{"compound": "InGaCr2O6", "space_group": "R3", "method": "r2SCAN+U", "mean Bader effective charge QB of In [e]": 1.96, "mean Bader effective charge QB of Ga [e]": 1.99, "mean Bader effective charge QB of Cr [e]": 1.88, "mean Bader effective charge QB of O [e]": -1.28}
{"compound": "La₅Pd₂In₁₉", "space_group": "No. 123", "method": "r2SCAN meta-GGA", "mean La Bader volume [Å3]": 23.5, "mean Pd Bader volume [Å3]": 21.9, "mean In Bader volume [Å3]": 26.8}